PET-OMat-S (machine-learned potential) gives Sn2PbSi5 (Pm) a lowest ω_opt(Γ) (< 0 if imaginary) of 47.03 cm^-1.